[harmonic transition-state theory on rev-vdW-DF2] H atom transfer from adsorbed CH3CHCH2 to the Al-terminated RuAl(100) surface, leaving CH3CHCH* (remark: this method missed its lab check on barriers): log10 of the forward rate constant in s⁻¹ at 200 °C = 1.8, log10 of the forward rate constant in s⁻¹ at 300 °C = 3.7, log10 of the forward rate constant in s⁻¹ at 400 °C = 5.1, log10 of the reverse rate coefficient in s⁻¹ per surface site at 300 °C, for unit coverages of the reacting species = 5.9, reactive sticking coefficient at 300 °C (log10) = -6.1
[transition-state theory on rev-vdW-DF2//r²SCAN+rVV10] amorphous SiO2 film surface with an areal OH density of 4.1/nm², (1-ethyl-1,4-cyclohexadiene)(ethylbenzene)ruthenium adsorbed, 1.45 nm² supercell (remark: not checked against measurements; one patch of a glass that a learned potential made; the reference surface relaxed to a lower form; the slab has a lower form): molecular desorption activation energy from the local Arrhenius slope at 250 °C = 0.99 eV, log10 of the molecular desorption rate constant in s⁻¹ at 150 °C = 6.9, log10 of the molecular desorption rate constant in s⁻¹ at 250 °C = 9.2, log10 of the molecular desorption rate constant in s⁻¹ at 350 °C = 10.7, log10 of the molecular desorption rate constant in s⁻¹ at 450 °C = 11.8
[HSE06 on r²SCAN geometries] amorphous In-Ga-Zn oxide (In:Ga:Zn = 1:3:2), In atom (bonded to 5 O at 2.09 to 2.19 Å), defect-free, quenched sample 2 (remark: such values missed their lab check, which had only other elements; a learned potential made the glass; the sign means little, as η is near 1): ¹¹⁵In NMR quadrupolar coupling parameter C_Q = -98 MHz
[transition-state theory on r²SCAN+rVV10] clean (100) surface of TiN, MoCl5 adsorbed on a full inhibitor layer of ethanol (bound by EtOH → C2H5O* + ½ H2; 6.7 per nm²), 1.78 nm² supercell (remark: not checked against measurements; each molecule is taken to wait as the bound ion; the adsorbed precursor is ionized, so this holds only at about one per cell; with estimated vibrations): molecular desorption activation energy from the local Arrhenius slope at 400 °C = 1.43 eV, base-10 logarithm of the Arrhenius A factor for non-dissociative desorption in s⁻¹ at 400 °C = 16.8, log10 of the molecular desorption rate constant in s⁻¹ at 250 °C = 3.0, log10 of the molecular desorption rate constant in s⁻¹ at 400 °C = 6.1, log10 of the molecular desorption rate constant in s⁻¹ at 550 °C = 8.1
[LDA on r²SCAN+rVV10 geometries] unsupported (001) nanosheet comprising 6 cationic layers of t-ZrO2 (P42/nmc), indexed using lattice parameters 3.6, 3.6 and 5.2 Å, applied biaxial strain of +1.5%, nothing adsorbed (remark: not checked against measurements; it may have no barrier to the lower form; only metastable): surface energy per unit area (mean of both faces, relative to the equally strained crystal) = 1.59 J/m2, energy relative to the unstrained bulk monoclinic (P21/c) phase = 557.2 meV per cation, absolute vacuum-level difference between the two surfaces = 0.00 eV
[r²SCAN ΔSCF on r²SCAN+rVV10 geometries] Ru(0001) with one hcp-bound O atom per four top-layer Ru atoms (2×2 periodicity), Cl atom (bonded to Hf, and to Ru of the surface; one of 2 alike) of intact adsorbed HfCl4, surface concentration Γ = 0.99 nm⁻² (remark: its lab check passed, but had no case like this): Cl 2p3/2 core-level binding energy relative to EF (calibrated against one experimental peak) = 198.58 eV
[transition-state theory on optB88-vdW//r²SCAN+rVV10] bare Pt(111), pyridine adsorbed, 1.07 nm² cell, gas at 10 Pa (remark: not checked against measurements; its electronic state is in doubt): base-10 logarithm of the equilibrium fractional coverage of the intact adsorbate at 250 °C, without reactions = -1.5
[HSE06 on r²SCAN geometries] amorphous InGaZnO_x (In/Ga/Zn molar ratio 10/1/1), In atom (bonded to 5 O at 2.07 to 2.17 Å) (the higher in coupling of 2 such), defect-free, melt-quenched sample 2 (remark: such values missed their lab check, which had only other elements; a learned potential made the glass): ¹¹⁵In NMR quadrupolar coupling parameter C_Q = 255 MHz
[r2SCAN] β-Si3N4, Al_Si–V_N pair, charge state 0, at the N site with 3 Si neighbors at 1.73 Å (remark: such values missed their lab check): initial-state N 1s core-level binding energy shift relative to the pristine crystal for an atom 3.6 Å from the defect center = 0.25 eV
[DD-PBE0 on HSE06 geometries] B4 ZnO, P_O center, charge 0, spin 1/2, about C1 symmetry, nucleus: P with 4 Zn at 2.26 to 2.29 Å, part of the defect and with the most spin: spin density integrated over the atom's Voronoi cell = 0.544 electrons
[r²SCAN + T-matrix and Boltzmann transport] α-Al2O3, As_O center, [defect] = 1×10²⁰ cm⁻³, q = -1, ignoring scattering from mobile carriers (remark: this method missed its lab check on dopants that give free carriers; the defect's scattering is probably a little low): κL (⊥ c, 300 K) = 25.0 W/m·K, c-axis lattice thermal conductivity κL at 300 K = 25.4 W/m·K
[ωB97X-D3(BJ)] gaseous Rh(CO)2(NO)⁺, doublet, cation of: dicarbonyl(nitrosyl)rhodium: length of the shortest bond between central Rh and ligand C = 1.863 angstrom, maximum Rh–C distance (central atom to ligand) = 1.987 angstrom, r(Rh-N) = 1.939 angstrom, C–Rh–C angle = 90 degrees, smallest angle between Rh–C and Rh–N bonds at the same Rh atom = 95 degrees, largest C–Rh–N bond angle = 175 degrees
[r²SCAN+rVV10] RuCp2 adsorbed on a free monolayer of WS2, coverage 0.72 per nm², intact: net QTAIM charge of the adsorbate = 0.03 e, adsorption-induced change in vacuum level, ΔE_vac = -0.18 eV
[r²SCAN-D4//ωB97X-D3(BJ)] gas-phase dissociative ionization e⁻ + ZnEt(SMe) → Zn(SMe) + C2H5⁺ + 2 e⁻ (remark: not checked against measurements): thermodynamic energy threshold E_thr at 0 K = 10.89 eV
[r²SCAN+rVV10] SiF4 on Ir(111) precovered with 0.25 ML O in fcc sites, (2×2) cell, 0.98 intact molecules per nm²: net QTAIM charge of the adsorbate = -0.02 e, adsorbate-induced work function change = -0.07 eV
[optB88-vdW//rev-vdW-DF2] the reaction NO* → N* + O* on Mo(110) precovered with 10.7 O per nm², 1.12 nm² cell (remark: not checked against measurements; the layer rearranges into a higher form than its reference, and a lower one may exist; the layer has a lower arrangement that the search missed): reaction energy for separately adsorbed reactants and products = -3.14 eV